Calculated properties

r2SCAN meta-GGA run on Rh4CoAl5 in P4/mmm finished: elastic tensor component C13 = 134.0 GPa, elastic tensor component C33 = 342.8 GPa, elastic tensor component C44 = 128.1 GPa, maximum atom-resolved spin moment = 0.724 Bohr magnetons, VRH Poisson's ratio = 0.257, isotropic aggregate VP = 6.841 km s⁻¹